Computed values

ε-Bi2O3 | r2SCAN shifted to the HSE06 gap | n∞: 2.24 | clamped-ion dielectric permittivity ε(∞): 5.03 | refractive index at 589 nm: 2.34 | long-wavelength birefringence: 0.117 | optical anisotropy Δn (589 nm): 0.140 | Abbe number Vd: 17; vs expt.: Bi2O3 (monoclinic, P21/c): refractive index 2.45 (at 589 nm, only one index listed)
AgAuS4 [P2/c] | r2SCAN shifted to the HSE06 gap | n∞: 3.33 | clamped-ion dielectric permittivity ε(∞): 11.1 | refractive index at 589 nm: 3.67 | long-wavelength birefringence: 0.917 | optical anisotropy Δn (589 nm): 1.422 | direct-transition absorption onset at α = 1 × 10⁴ cm⁻¹: 1.57 eV
Fr3O3Tc [P2_1/m] | r2SCAN+rVV10 shifted to the HSE06 gap | n∞: 2.02 | clamped-ion dielectric permittivity ε(∞): 4.09 | refractive index at 589 nm: 2.14 | long-wavelength birefringence: 0.146 | optical anisotropy Δn (589 nm): 0.256 | direct-transition absorption onset at α = 1 × 10⁴ cm⁻¹: 2.62 eV
Ba2MnNbO6 [I4/mmm] | r2SCAN+U shifted to the HSE06 gap | n∞: 2.17 | clamped-ion dielectric permittivity ε(∞): 4.73 | refractive index at 589 nm: 2.25 | long-wavelength birefringence: 0.118 | optical anisotropy Δn (589 nm): 0.155 | direct-transition absorption onset at α = 1 × 10⁴ cm⁻¹: 2.93 eV